Simulation summary

When the (101) surface of tetragonal HfGaAl2 (No. 139) is calculated with DFT (r2SCAN), the surface energy per unit area is 1.6 J/m2. When wurtsalt ZnZrN2 (P3m1) is calculated with the study of doping limits (r²SCAN, against HSE06's band edges), the n-type doping limit (E_CBM − EF) is 1.01 eV and the EF − EV at the p-type doping limit is 1.18 eV.